[r2SCAN+rVV10] BiLuLi₂Te₄ (space group P2/m): bulk modulus = 36 GPa
[r2SCAN] TaZr₄RbO₂N₄ (space group P6̄m2): bulk modulus = 199 GPa
[r2SCAN+rVV10] SnLiP (space group R3m): bulk modulus = 34 GPa
[r2SCAN] Sn₂InCuCo₃Nb₃ (space group Imm2): bulk modulus = 170 GPa